Computed values

Task: estimate the rev-vdW-DF2 result for Al(hfac)(CH3)2 adsorbed on Al/Cu-terminated θ-CuAl2(101) (hfac: hexafluoroacetylacetonate) (remark: some starts fell apart, so it may be short-lived).
Answer: r_max(C–F), adsorbate-internal bonds 1.37 Å